With PBEsol+D3, we obtain for a freestanding sheet of 1T-tin diselenide in P$\bar{3}$m1 (2 layers) a cleavage energy of 0.42 J/m^2.
With PET-OMat-S+D3(BJ) (machine-learned potential), we obtain for a freestanding sheet of BiSbSeTe$_2$ in R3m (2 layers) a cleavage energy of 0.40 J/m^2.